Relaxed structures from a DFT study of the reaction Mg-O-H* + Sn(NMe2)4 → Mg-O-Sn(NMe2)3* + HNMe2 (next cycle's ligand exchange; following O-H* + MgCp2 → O-Mg(C5H5)* + CpH and then O-Mg(C5H5)* + H2O → O-Mg(OH)* + CpH; the grafted Mg is bonded to two O and one OH of the surface) on α-cristobalite SiO2(101) with 4.9 single silanols per nm²

They can include metastable forms, forms that only their symmetry keeps from distorting, and reference structures, such as a clean host or a free molecule. Many lattices were held, and may come from another functional. Learned potentials proposed many of the starting structures, and made any amorphous part.

A slab (8 C, 40 H, 1 Mg, 4 N, 65 O, 32 Si and 1 Sn atoms), relaxed in r2SCAN+rVV10 with the first 40 atoms held:
151
Lattice="12.8567 0 0 -2.0524 12.6918 0 0 0 27.5" pbc="T T F"
H 7.08 2.814 6
H 3.353 5.987 6
H -0.375 9.16 6
H 8.755 12.333 6
H 1.73 0.184 6.474
H 10.859 3.357 6.474
H 7.132 6.53 6.474
H 3.405 9.703 6.474
O 5.86 1.102 7.332
O 2.133 4.275 7.332
O 11.262 7.448 7.332
O 7.535 10.621 7.332
Si 6.589 2.542 7.355
Si 2.862 5.715 7.355
Si -0.866 8.888 7.355
Si 8.264 12.061 7.355
Si 2.254 0.295 7.843
O 9.267 0.518 7.773
Si 11.383 3.467 7.843
O 5.539 3.691 7.773
Si 7.656 6.64 7.843
O 1.812 6.864 7.773
Si 3.929 9.813 7.843
O 10.941 10.037 7.773
O 0 2.816 7.898
O 9.129 5.989 7.898
O 5.402 9.162 7.898
O 1.675 12.335 7.898
Si 5.232 0.017 8.345
O 2.383 1.84 8.29
Si 1.505 3.19 8.345
O 11.512 5.013 8.29
Si 10.634 6.363 8.345
O 7.785 8.186 8.29
Si 6.907 9.536 8.345
O 4.058 11.358 8.29
O 7.806 2.577 8.414
O 4.078 5.75 8.414
O 0.351 8.923 8.414
O 9.481 12.096 8.414
Si 9.109 1.721 8.851
O 10.407 2.679 8.866
Si 5.378 4.894 8.857
O 6.682 5.849 8.864
Si 1.65 8.064 8.854
O 2.954 9.019 8.863
Si 10.779 11.236 8.856
O -0.777 12.194 8.863
O 5.221 0.64 9.842
O 1.51 3.848 9.812
O 10.644 7.008 9.823
O 6.957 10.184 9.817
O 1.459 7.464 10.34
O 10.568 10.653 10.346
O 8.936 1.145 10.355
O 5.2 4.347 10.368
O 0.054 2.195 11.244
O 5.442 8.531 11.192
Si 6.251 9.931 11.232
Si 4.514 0.431 11.283
Si 0.83 3.619 11.251
O 9.172 5.37 11.253
Si 9.965 6.784 11.263
O 1.651 11.733 11.284
O 5.23 11.154 11.522
O 3.578 1.696 11.638
O -0.198 4.826 11.568
O 8.946 7.997 11.587
Si 9.406 1.378 11.888
Si 5.65 4.577 11.91
Si 1.909 7.73 11.876
Si 11.057 10.867 11.88
O -0.354 10.22 12.123
O 10.868 0.783 12.191
O 7.116 3.964 12.191
O 3.384 7.12 12.151
O 2.03 9.294 12.2
O -1.678 12.441 12.224
O 9.482 2.942 12.262
O 5.773 6.149 12.283
O 5.71 0.411 12.411
Si 12.434 1.138 12.389
O 1.992 3.674 12.366
Si 8.67 4.331 12.398
O 11.117 6.807 12.398
Si 4.924 7.519 12.359
O 7.372 9.963 12.396
Si 1.18 10.667 12.454
Si 5.019 12.278 12.648
Si -0.411 5.941 12.728
Si 8.713 9.114 12.74
O 8.328 0.576 12.813
Si 3.307 2.823 12.785
O 0.859 6.935 12.825
O 9.968 10.122 12.833
O 4.591 3.815 12.86
O 5.173 8.282 13.794
O -0.144 1.801 13.85
O 8.935 4.996 13.865
O 1.45 11.252 13.887
O -0.765 5.205 14.141
H 6.079 8.201 14.133
H 4.985 10.547 14.111
O 4.711 11.48 14.083
H 0.781 1.782 14.151
O 2.92 2.185 14.209
H 9.86 4.983 14.157
O 8.346 8.388 14.155
H -0.335 4.362 14.326
H 8.756 7.534 14.339
H 3.64 1.762 14.767
Mg 2.857 11.93 14.9
H 5.583 1.745 15.45
O 4.886 1.073 15.511
H 7.823 0.471 15.691
H 8.64 2.034 15.757
C 8.141 1.268 16.369
H 2.523 0.812 16.679
H 4.248 9.533 16.744
H 5.256 10.998 16.796
H 2.606 2.56 16.924
N 3.166 11.348 16.882
H 8.907 0.848 17.045
H 1.834 9.71 17.026
N 7.002 1.851 17.059
C 4.349 10.531 17.193
H 1.079 11.295 17.27
C 2.566 1.59 17.445
H 7.893 3.718 17.37
C 1.976 10.703 17.47
Sn 5.459 0.641 17.739
H 1.62 1.553 18.005
C 7.411 2.92 17.953
H 4.482 10.403 18.276
N 3.671 1.377 18.357
H 6.543 3.354 18.457
H 2.07 10.581 18.557
H 8.127 2.602 18.73
H 3.718 3.401 19.042
H 8.179 0.352 19.06
C 3.687 2.365 19.421
N 6.165 0.145 19.606
C 5.516 12.645 19.874
H 2.779 2.273 20.036
H 5.786 11.579 20
H 4.551 2.212 20.074
H 2.215 12.414 20.391
C 3.271 12.264 20.631
H 7.874 0.469 20.8
H 3.441 11.179 20.764
H 5.514 0.043 21.61

A slab (8 C, 40 H, 1 Mg, 4 N, 65 O, 32 Si and 1 Sn atoms), relaxed in r2SCAN+rVV10 with the first 40 atoms held:
151
Lattice="12.8567 0 0 -2.0524 12.6918 0 0 0 27.5" pbc="T T F"
H 7.08 2.814 6
H 3.353 5.987 6
H -0.375 9.16 6
H 8.755 12.333 6
H 1.73 0.184 6.474
H 10.859 3.357 6.474
H 7.132 6.53 6.474
H 3.405 9.703 6.474
O 5.86 1.102 7.332
O 2.133 4.275 7.332
O 11.262 7.448 7.332
O 7.535 10.621 7.332
Si 6.589 2.542 7.355
Si 2.862 5.715 7.355
Si -0.866 8.888 7.355
Si 8.264 12.061 7.355
Si 2.254 0.295 7.843
O 9.267 0.518 7.773
Si 11.383 3.467 7.843
O 5.539 3.691 7.773
Si 7.656 6.64 7.843
O 1.812 6.864 7.773
Si 3.929 9.813 7.843
O 10.941 10.037 7.773
O 0 2.816 7.898
O 9.129 5.989 7.898
O 5.402 9.162 7.898
O 1.675 12.335 7.898
Si 5.232 0.017 8.345
O 2.383 1.84 8.29
Si 1.505 3.19 8.345
O 11.512 5.013 8.29
Si 10.634 6.363 8.345
O 7.785 8.186 8.29
Si 6.907 9.536 8.345
O 4.058 11.358 8.29
O 7.806 2.577 8.414
O 4.078 5.75 8.414
O 0.351 8.923 8.414
O 9.481 12.096 8.414
Si 9.109 1.721 8.85
O 10.407 2.679 8.866
Si 5.378 4.894 8.857
O 6.682 5.849 8.864
Si 1.65 8.064 8.854
O 2.955 9.019 8.863
Si 10.779 11.236 8.855
O -0.777 12.194 8.863
O 5.228 0.647 9.839
O 1.51 3.845 9.814
O 10.644 7.008 9.823
O 6.957 10.183 9.817
O 1.459 7.47 10.342
O 10.565 10.652 10.344
O 8.936 1.144 10.354
O 5.198 4.346 10.368
O 0.048 2.195 11.246
O 5.448 8.527 11.195
Si 6.255 9.928 11.233
Si 4.514 0.426 11.275
Si 0.829 3.616 11.253
O 9.169 5.37 11.251
Si 9.964 6.784 11.262
O 1.655 11.725 11.253
O 5.231 11.149 11.523
O 3.575 1.686 11.635
O -0.194 4.828 11.569
O 8.946 7.998 11.586
Si 9.403 1.379 11.888
Si 5.648 4.572 11.91
Si 1.908 7.735 11.878
Si 11.057 10.866 11.877
O -0.352 10.222 12.114
O 10.864 0.781 12.193
O 7.115 3.96 12.189
O 3.384 7.124 12.15
O 2.03 9.298 12.209
O -1.68 12.44 12.22
O 9.482 2.944 12.259
O 5.768 6.143 12.287
O 5.704 0.399 12.411
Si 12.43 1.136 12.39
O 1.991 3.664 12.369
Si 8.668 4.331 12.396
O 11.117 6.806 12.396
Si 4.925 7.516 12.362
O 7.377 9.965 12.396
Si 1.182 10.676 12.438
Si 5.019 12.273 12.647
Si -0.41 5.942 12.73
Si 8.716 9.113 12.741
O 8.321 0.58 12.811
Si 3.305 2.813 12.783
O 0.859 6.938 12.826
O 9.973 10.119 12.832
O 4.593 3.802 12.861
O 5.172 8.279 13.796
O -0.147 1.795 13.853
O 8.927 4.997 13.863
O 1.452 11.295 13.856
O -0.764 5.209 14.143
H 6.079 8.203 14.135
H 4.963 10.546 14.117
O 4.708 11.484 14.086
H 0.776 1.767 14.159
O 2.928 2.169 14.209
H 9.848 4.975 14.167
O 8.347 8.388 14.155
H -0.331 4.368 14.334
H 8.757 7.535 14.342
H 3.672 1.777 14.76
Mg 2.855 12.017 14.85
H 5.614 1.862 15.318
O 4.978 1.154 15.464
H 7.597 0.656 15.644
H 8.667 1.987 16.095
C 8.053 1.165 16.496
H 3.35 3.237 16.51
H 3.927 9.556 16.657
H 1.55 9.858 16.827
N 2.964 11.43 16.842
H 5.022 10.93 16.928
H 8.749 0.453 16.976
H 0.847 11.472 16.967
H 1.958 1.245 17.166
C 4.05 10.504 17.198
C 1.685 10.845 17.286
N 7.047 1.681 17.402
H 4.819 3.581 17.448
C 3.787 3.227 17.521
Sn 5.303 0.676 17.788
H 3.227 3.952 18.13
C 2.387 1.394 18.175
N 3.736 1.923 18.163
H 8.175 3.251 18.216
H 4.057 10.279 18.272
H 1.651 10.728 18.378
C 7.653 2.34 18.546
H 2.345 0.437 18.705
H 1.72 2.091 18.703
H 8.392 1.709 19.068
H 5.489 11.99 19.227
H 6.893 2.635 19.275
N 3.53 12.615 19.686
C 4.838 12.156 20.091
H 3.829 0.752 20.492
H 4.783 11.205 20.648
H 7.403 0.189 20.749
C 4.778 0.324 20.818
H 5.282 1.086 21.44
H 2.509 12.158 21.475

A slab (8 C, 40 H, 1 Mg, 4 N, 65 O, 32 Si and 1 Sn atoms), relaxed in r2SCAN+rVV10 with the first 40 atoms held:
151
Lattice="12.8567 0 0 -2.0524 12.6918 0 0 0 27.5" pbc="T T F"
H 7.08 2.814 6
H 3.353 5.987 6
H -0.375 9.16 6
H 8.755 12.333 6
H 1.73 0.184 6.474
H 10.859 3.357 6.474
H 7.132 6.53 6.474
H 3.405 9.703 6.474
O 5.86 1.102 7.332
O 2.133 4.275 7.332
O 11.262 7.448 7.332
O 7.535 10.621 7.332
Si 6.589 2.542 7.355
Si 2.862 5.715 7.355
Si -0.866 8.888 7.355
Si 8.264 12.061 7.355
Si 2.254 0.294 7.843
O 9.266 0.518 7.774
Si 11.383 3.467 7.843
O 5.539 3.691 7.774
Si 7.656 6.64 7.843
O 1.812 6.864 7.774
Si 3.929 9.813 7.843
O 10.942 10.037 7.774
O 0 2.816 7.898
O 9.129 5.989 7.898
O 5.402 9.162 7.898
O 1.675 12.335 7.898
Si 5.232 0.017 8.345
O 2.383 1.84 8.29
Si 1.505 3.19 8.345
O 11.512 5.013 8.29
Si 10.634 6.363 8.345
O 7.785 8.186 8.29
Si 6.907 9.536 8.345
O 4.058 11.358 8.29
O 7.806 2.577 8.414
O 4.078 5.75 8.414
O 0.351 8.923 8.414
O 9.48 12.096 8.414
Si 9.11 1.723 8.842
O 10.408 2.682 8.866
Si 5.378 4.892 8.854
O 6.68 5.848 8.866
Si 1.648 8.064 8.855
O 2.955 9.015 8.865
Si 10.78 11.237 8.854
O -0.777 12.197 8.865
O 5.227 0.656 9.834
O 1.526 3.851 9.812
O 10.655 7.014 9.822
O 6.926 10.151 9.836
O 8.95 1.141 10.339
O 1.437 7.465 10.339
O 10.57 10.664 10.349
O 5.21 4.303 10.355
O 0.07 2.19 11.233
Si 0.844 3.612 11.245
O 9.137 5.411 11.237
Si 4.549 0.405 11.281
Si 9.966 6.805 11.257
O 5.44 8.572 11.332
Si 6.258 9.969 11.291
O 1.703 11.695 11.252
O -0.189 4.81 11.57
O 8.974 8.028 11.595
O 5.296 11.23 11.579
O 3.565 1.641 11.656
Si 9.421 1.41 11.86
Si 5.666 4.549 11.89
Si 1.912 7.705 11.872
Si 11.082 10.875 11.875
O 3.374 7.053 12.103
O -0.329 10.225 12.097
O 10.875 0.79 12.182
O 9.548 2.988 12.191
O 7.134 3.938 12.201
O 5.772 6.119 12.229
O 2.04 9.261 12.225
O -1.654 12.451 12.228
O 5.718 0.411 12.42
Si 12.439 1.136 12.372
O 2.006 3.651 12.368
Si 8.686 4.34 12.366
O 11.113 6.783 12.4
Si 4.9 7.475 12.403
O 7.421 9.989 12.418
Si 1.21 10.653 12.433
Si -0.41 5.926 12.725
O 8.331 0.706 12.819
Si 3.319 2.797 12.767
O 0.857 6.917 12.829
Si 8.751 9.137 12.76
O 10.009 10.145 12.85
Si 5.066 12.305 12.77
O 4.625 3.761 12.856
O -0.156 1.808 13.841
O 8.96 4.97 13.852
O 5.023 8.042 13.918
O 1.46 11.278 13.858
H 0.767 1.783 14.142
H 9.899 5.018 14.097
O -0.766 5.172 14.135
O 2.933 2.2 14.227
H 5.88 8.396 14.184
O 8.451 8.408 14.187
O 4.853 11.706 14.224
H -0.371 4.3 14.263
H 8.728 7.49 14.278
Mg 2.985 11.984 14.673
H 3.644 1.79 14.762
H 5.674 1.814 14.803
H 9.188 2.105 14.995
H 7.603 0.243 15.218
H 7.536 2.676 15.273
O 5.207 1.181 15.36
H 7.785 12.58 15.649
C 8.368 2.126 15.716
N 7.963 0.747 16.065
H 4.93 3.376 16.191
H 3.15 9.54 16.363
C 7.08 12.634 16.485
H 8.689 2.655 16.615
H 4.7 10.351 16.582
H 1.056 10.8 16.68
N 3.006 11.598 16.766
H 6.756 11.63 16.751
C 3.675 10.303 16.953
H 1.128 12.518 17.091
C 1.616 11.551 17.249
H 9.622 0.4 17.343
Sn 6.104 0.677 17.302
C 4.932 3.573 17.261
H 5.535 4.476 17.44
H 3.897 3.806 17.554
N 5.45 2.45 18.015
H 3.69 9.965 17.996
H 1.545 11.299 18.317
H 8.514 1.542 18.861
N 5.056 12.665 18.955
C 5.419 2.689 19.443
C 8.168 0.76 19.545
H 3.513 11.352 19.516
H 6.072 3.53 19.73
H 9.038 0.135 19.804
H 4.4 2.937 19.778
C 4.403 11.825 19.933
H 5.747 1.806 19.993
H 5.071 11.021 20.282
H 7.851 1.27 20.472
H 4.086 12.389 20.829

A slab (6 C, 33 H, 1 Mg, 3 N, 65 O, 32 Si and 1 Sn atoms), relaxed in r2SCAN+rVV10 with the first 40 atoms held:
141
Lattice="12.8567 0 0 -2.0524 12.6918 0 0 0 27.5" pbc="T T F"
H 7.08 2.814 6
H 3.353 5.987 6
H -0.375 9.16 6
H 8.755 12.333 6
H 1.73 0.184 6.474
H 10.859 3.357 6.474
H 7.132 6.53 6.474
H 3.405 9.703 6.474
O 5.86 1.102 7.332
O 2.133 4.275 7.332
O 11.262 7.448 7.332
O 7.535 10.621 7.332
Si 6.589 2.542 7.355
Si 2.862 5.715 7.355
Si -0.866 8.888 7.355
Si 8.264 12.061 7.355
Si 2.254 0.295 7.843
O 9.267 0.518 7.773
Si 11.383 3.467 7.843
O 5.539 3.691 7.773
Si 7.656 6.64 7.843
O 1.812 6.864 7.773
Si 3.929 9.813 7.843
O 10.941 10.037 7.773
O 0 2.816 7.898
O 9.129 5.989 7.898
O 5.402 9.162 7.898
O 1.675 12.335 7.898
Si 5.232 0.017 8.345
O 2.383 1.84 8.29
Si 1.505 3.19 8.345
O 11.512 5.013 8.29
Si 10.634 6.363 8.345
O 7.785 8.186 8.29
Si 6.907 9.536 8.345
O 4.058 11.358 8.29
O 7.806 2.577 8.414
O 4.078 5.75 8.414
O 0.351 8.923 8.414
O 9.481 12.096 8.414
Si 9.111 1.722 8.85
O 10.407 2.681 8.866
Si 5.377 4.894 8.857
O 6.681 5.848 8.864
Si 1.65 8.062 8.852
O 2.953 9.019 8.864
Si 10.777 11.236 8.854
O -0.776 12.191 8.864
O 5.234 0.64 9.849
O 1.511 3.85 9.809
O 10.656 7.012 9.821
O 6.948 10.174 9.824
O 1.461 7.44 10.33
O 10.536 10.661 10.342
O 8.955 1.149 10.357
O 5.191 4.34 10.365
O 0.077 2.175 11.239
O 9.162 5.369 11.221
O 5.439 8.524 11.217
Si 6.256 9.919 11.247
O 1.65 11.713 11.227
Si 4.507 0.415 11.281
Si 0.842 3.608 11.25
Si 9.967 6.776 11.252
O -0.201 4.805 11.569
O 8.95 7.99 11.574
O 5.245 11.148 11.555
O 3.575 1.67 11.665
Si 9.42 1.397 11.891
Si 5.64 4.558 11.909
Si 1.907 7.708 11.865
Si 11.044 10.855 11.871
O -0.366 10.192 12.06
O 10.878 0.802 12.22
O 7.115 3.951 12.168
O 3.38 7.103 12.157
O 2.027 9.277 12.163
O -1.683 12.422 12.242
O 9.494 2.962 12.261
O 5.769 6.13 12.284
O 5.681 0.359 12.445
Si 12.453 1.136 12.398
O 2.007 3.675 12.357
Si 8.661 4.34 12.376
O 11.11 6.782 12.397
Si 4.92 7.499 12.373
O 7.383 9.946 12.408
Si 1.166 10.644 12.388
Si -0.413 5.922 12.726
Si 8.722 9.09 12.743
Si 5.034 12.286 12.663
O 8.322 0.607 12.803
Si 3.301 2.804 12.815
O 0.851 6.925 12.817
O 9.974 10.103 12.84
O 4.593 3.792 12.863
O -0.092 1.811 13.848
O 8.917 5.039 13.831
O 5.167 8.24 13.818
O 1.411 11.241 13.818
H 0.852 1.84 14.101
H 9.834 5 14.144
O -0.755 5.188 14.143
O 8.378 8.337 14.149
O 4.743 11.535 14.129
O 2.879 2.184 14.226
H 6.073 8.154 14.152
H 5.057 10.619 14.207
H -0.34 4.332 14.305
H 8.715 7.439 14.259
Mg 2.839 11.969 14.774
H 3.543 1.68 14.865
H -0.375 11.434 15.467
O 4.425 0.912 15.703
H -1.6 12.682 15.721
H 1.02 9.764 16.133
H 2.559 8.902 16.235
C -1.061 11.855 16.208
H 11.056 11.086 16.471
C 1.947 9.685 16.702
N 2.67 10.962 16.676
H 4.564 10.072 16.976
Sn 3.658 0.035 17.273
C 3.928 10.849 17.423
H 4.479 11.795 17.394
N -0.354 12.296 17.405
H 1.708 9.362 17.725
H 0.368 1.221 17.805
H 5.644 2.104 18.034
C 0.848 0.364 18.304
H 3.774 10.576 18.478
H -2.005 12.41 18.692
N 4.281 0.84 19.01
C 5.491 1.64 19.011
H 1.417 0.745 19.155
H 6.391 1.05 19.257
H 5.413 2.443 19.758
H 1.115 12.197 20.197
C 4.06 0.134 20.257
H 2.857 12.181 20.539
H 3.908 0.849 21.078

A slab (6 C, 33 H, 1 Mg, 3 N, 65 O, 32 Si and 1 Sn atoms), relaxed in r2SCAN+rVV10 with the first 40 atoms held:
141
Lattice="12.8567 0 0 -2.0524 12.6918 0 0 0 27.5" pbc="T T F"
H 7.08 2.814 6
H 3.353 5.987 6
H -0.375 9.16 6
H 8.755 12.333 6
H 1.73 0.184 6.474
H 10.859 3.357 6.474
H 7.132 6.53 6.474
H 3.405 9.703 6.474
O 5.86 1.102 7.332
O 2.133 4.275 7.332
O 11.262 7.448 7.332
O 7.535 10.621 7.332
Si 6.589 2.542 7.355
Si 2.862 5.715 7.355
Si -0.866 8.888 7.355
Si 8.264 12.061 7.355
Si 2.254 0.295 7.843
O 9.267 0.518 7.773
Si 11.383 3.467 7.843
O 5.539 3.691 7.773
Si 7.656 6.64 7.843
O 1.812 6.864 7.773
Si 3.929 9.813 7.843
O 10.941 10.037 7.773
O 0 2.816 7.898
O 9.129 5.989 7.898
O 5.402 9.162 7.898
O 1.675 12.335 7.898
Si 5.232 0.017 8.345
O 2.383 1.84 8.29
Si 1.505 3.19 8.345
O 11.512 5.013 8.29
Si 10.634 6.363 8.345
O 7.785 8.186 8.29
Si 6.907 9.536 8.345
O 4.058 11.358 8.29
O 7.806 2.577 8.414
O 4.078 5.75 8.414
O 0.351 8.923 8.414
O 9.481 12.096 8.414
Si 9.111 1.722 8.85
O 10.407 2.681 8.866
Si 5.377 4.893 8.858
O 6.681 5.848 8.864
Si 1.65 8.061 8.851
O 2.953 9.019 8.864
Si 10.777 11.236 8.853
O -0.776 12.191 8.864
O 5.237 0.644 9.847
O 1.508 3.854 9.807
O 10.654 7.013 9.821
O 6.944 10.175 9.824
O 1.462 7.435 10.327
O 10.539 10.656 10.34
O 8.959 1.148 10.357
O 5.19 4.339 10.366
O 0.076 2.186 11.244
O 9.159 5.375 11.224
O 5.442 8.525 11.22
Si 6.257 9.921 11.25
O 1.652 11.719 11.219
Si 4.509 0.421 11.279
Si 0.842 3.618 11.25
Si 9.966 6.781 11.254
O -0.199 4.816 11.571
O 8.951 7.997 11.578
O 5.244 11.148 11.564
O 3.574 1.674 11.66
Si 9.424 1.4 11.89
Si 5.639 4.555 11.91
Si 1.91 7.71 11.861
Si 11.048 10.859 11.867
O 2.034 9.28 12.146
O -0.362 10.197 12.063
O 10.881 0.806 12.225
O 7.115 3.95 12.167
O 3.382 7.103 12.157
O -1.679 12.428 12.227
O 9.496 2.966 12.256
O 2.013 3.689 12.35
O 5.769 6.128 12.283
O 5.682 0.367 12.443
Si 12.458 1.141 12.399
Si 8.661 4.342 12.376
O 11.109 6.789 12.399
Si 4.923 7.497 12.373
O 7.385 9.953 12.408
Si 1.174 10.647 12.377
Si -0.412 5.932 12.728
Si 8.726 9.099 12.744
Si 5.034 12.294 12.664
O 8.325 0.611 12.803
Si 3.297 2.806 12.814
O 0.852 6.937 12.818
O 9.979 10.111 12.841
O 4.594 3.788 12.867
O 8.916 5.034 13.833
O 5.17 8.235 13.82
O 1.428 11.237 13.808
O -0.081 1.801 13.853
H 0.867 1.842 14.096
H 9.833 4.995 14.146
O -0.752 5.203 14.147
O 4.744 11.55 14.138
O 2.859 2.183 14.217
H 6.077 8.15 14.153
O 8.381 8.352 14.154
H 5.068 10.639 14.221
H -0.317 4.362 14.329
H 8.726 7.458 14.271
Mg 2.841 11.96 14.791
H 3.497 1.647 14.872
H -0.465 11.191 15.196
H -1.805 12.33 15.387
O 4.306 0.863 15.724
H 1.077 9.611 15.933
C -1.217 11.555 15.901
H 10.96 10.727 16.146
H 2.644 8.843 16.219
C 1.934 9.587 16.606
N 2.575 10.906 16.655
N -0.597 12.069 17.116
H 4.486 10.151 17.153
Sn 1.341 12.588 17.163
H -0.054 0.83 17.482
C 3.75 10.872 17.535
H 1.601 9.248 17.597
H 4.229 11.857 17.573
C 0.509 0.035 17.997
H 5.088 2.115 18.179
H 10.582 11.997 18.376
H 3.503 10.573 18.564
H 1.016 0.483 18.854
N 3.779 0.681 18.977
C 4.892 1.599 19.122
H 5.822 1.093 19.436
H 4.66 2.357 19.883
H 0.652 11.882 20.003
C 1.465 12.595 20.171
H 2.347 12.028 20.513
H 3.214 0.562 20.998

A slab (6 C, 33 H, 1 Mg, 3 N, 65 O, 32 Si and 1 Sn atoms), relaxed in r2SCAN+rVV10 with the first 40 atoms held:
141
Lattice="12.8567 0 0 -2.0524 12.6918 0 0 0 27.5" pbc="T T F"
H 7.08 2.814 6
H 3.353 5.987 6
H -0.375 9.16 6
H 8.755 12.333 6
H 1.73 0.184 6.474
H 10.859 3.357 6.474
H 7.132 6.53 6.474
H 3.405 9.703 6.474
O 5.86 1.102 7.332
O 2.133 4.275 7.332
O 11.262 7.448 7.332
O 7.535 10.621 7.332
Si 6.589 2.542 7.355
Si 2.862 5.715 7.355
Si -0.866 8.888 7.355
Si 8.264 12.061 7.355
Si 2.254 0.295 7.843
O 9.267 0.518 7.773
Si 11.383 3.467 7.843
O 5.539 3.691 7.773
Si 7.656 6.64 7.843
O 1.812 6.864 7.773
Si 3.929 9.813 7.843
O 10.941 10.037 7.773
O 0 2.816 7.898
O 9.129 5.989 7.898
O 5.402 9.162 7.898
O 1.675 12.335 7.898
Si 5.232 0.017 8.345
O 2.383 1.84 8.29
Si 1.505 3.19 8.345
O 11.512 5.013 8.29
Si 10.634 6.363 8.345
O 7.785 8.186 8.29
Si 6.907 9.536 8.345
O 4.058 11.358 8.29
O 7.806 2.577 8.414
O 4.078 5.75 8.414
O 0.351 8.923 8.414
O 9.481 12.096 8.414
Si 9.111 1.722 8.849
O 10.408 2.681 8.866
Si 5.377 4.894 8.857
O 6.681 5.848 8.864
Si 1.65 8.062 8.852
O 2.954 9.019 8.864
Si 10.777 11.236 8.854
O -0.776 12.191 8.865
O 5.232 0.638 9.849
O 1.514 3.849 9.81
O 10.653 7.012 9.821
O 6.951 10.174 9.823
O 1.46 7.443 10.33
O 10.537 10.659 10.342
O 8.953 1.15 10.356
O 5.191 4.341 10.365
O 0.077 2.172 11.234
Si 0.843 3.605 11.25
O 9.164 5.366 11.221
O 5.439 8.525 11.211
Si 6.256 9.919 11.243
O 1.648 11.712 11.231
Si 4.507 0.413 11.282
Si 9.966 6.775 11.254
O 5.245 11.149 11.545
O -0.2 4.801 11.569
O 8.948 7.987 11.581
O 3.577 1.67 11.665
Si 9.419 1.396 11.89
Si 5.64 4.56 11.909
Si 1.907 7.708 11.866
Si 11.044 10.853 11.872
O -0.367 10.191 12.065
O 10.877 0.8 12.216
O 7.114 3.952 12.168
O 3.381 7.104 12.154
O 2.026 9.276 12.169
O -1.684 12.421 12.241
O 9.493 2.96 12.263
O 5.77 6.133 12.283
O 5.682 0.356 12.445
Si 12.452 1.135 12.394
O 2.005 3.668 12.36
Si 8.661 4.339 12.377
O 11.112 6.781 12.396
Si 4.921 7.501 12.368
O 7.38 9.947 12.406
Si 1.164 10.644 12.394
Si -0.412 5.919 12.725
Si 8.719 9.091 12.745
Si 5.035 12.283 12.658
O 8.323 0.603 12.802
Si 3.303 2.803 12.816
O 0.853 6.921 12.817
O 9.972 10.102 12.839
O 4.591 3.796 12.862
O -0.095 1.813 13.842
O 8.917 5.037 13.832
O 5.168 8.246 13.812
O 1.411 11.243 13.824
H 0.849 1.836 14.098
H 9.834 5.001 14.144
O -0.755 5.184 14.142
H 6.075 8.161 14.145
O 4.748 11.522 14.12
O 2.891 2.182 14.23
O 8.367 8.347 14.154
H 5.058 10.605 14.193
H -0.346 4.324 14.3
H 8.708 7.451 14.272
Mg 2.849 11.969 14.768
H 3.572 1.691 14.859
H -0.292 11.786 15.532
O 4.498 0.94 15.673
H 0.633 0.382 15.987
H 2.441 8.969 16.235
H 0.97 9.947 16.26
C -0.92 12.162 16.346
H -1.702 11.415 16.545
N 2.745 11.002 16.704
C 1.926 9.784 16.759
H 4.583 9.968 16.829
Sn 3.874 0.126 17.334
H 4.656 11.676 17.319
C 4.043 10.771 17.35
N -0.143 12.399 17.558
H 5.646 2.436 17.847
H 1.735 9.457 17.791
H 0.712 1.335 18.254
H 3.944 10.469 18.403
C 1.138 0.375 18.589
N 4.846 0.839 18.949
C 5.413 2.174 18.882
H -1.753 12.427 18.896
H 4.738 2.945 19.288
H 1.75 0.566 19.475
H 6.347 2.214 19.461
C 4.473 0.438 20.289
H 1.977 12.129 20.289
H 3.755 1.126 20.767
H 5.364 0.402 20.933
